DFT results

* CaLaCo2O6 (space group Fm-3m): DFT-PBEsol electronic density of states near the Fermi level (within about 0.2 eV) 0.873 states/eV per atom, spin polarization near the Fermi level -82.35 %, max. atomic spin moment ms 1.569 μ_B
* cubic strontium molybdate(IV): PBE+SOC electronic density of states near the Fermi level (within about 0.2 eV) 0.378 states/eV per atom